Computed values

formula	symmetry	method	hole mass (harmonic mean over directions) [m_e]	shear modulus (Hill average) [GPa]	Young's modulus (Hill average) [GPa]	highest zone-centre vibration of the computed cell [cm⁻¹]	energy of mixing from Mg2GeSiN4 and Mg2SnSiN4 in the Pc structure [meV/atom]
SnMg4GeSi2N8	No. 1	PBEsol	1.929	84.99	216.0	846.8	7.691